Simulation summary

At the AM05 level, Ge substituting for N (site 6 of 8) in ZnN6 in C2 (1 in 48) (remark: doubtful) shows a calculated widest gap near the Fermi level of 1.548 eV.
At the MACE-MPA-0 (machine-learned potential) level, a Cu substitutional on Ni (Cu_Ni) (site 1 of 3) in Fe3Co4Ni5 in P2/m, no. 10 (1 in 10) shows a substitution energy of 0.43 eV.